Calculated properties

With DD-RSH-CAM, we obtain for W_As in arsenic(III) selenide (As2Se3) (C2/m) (4i Wyckoff site, 6 Se neighbours, mean distance 2.68 Å) a distance from the W atom to its nearest neighbour, As (charge -4) of 2.39 Å and a displacement of the W atom from the lattice site (charge -4) of 0.53 Å.